formula	space group	method	mean distance from the Te site to its 6 nearest neighbours [Å]
Ca2SnGeTe4	No. 10	HSE06	3.154
Na2SnZrTe4	No. 10	r2SCAN	3.140
Pb2CdSn3Te6	C2/m	PBEsol	3.149
Th3Te3H3IBr2	No. 8	r²SCAN+D3(BJ)	3.144
Ba3Sr3Te2Se4	No. 5	r2SCAN	3.375
Pb3SnTe4	C2/m	r2SCAN	3.248
La6N4TeS	No. 12	r2SCAN	3.159
Pb2Sn3HgTe6	Cm	r2SCAN	3.191
Na2ScSbTe4	No. 10	r2SCAN	3.130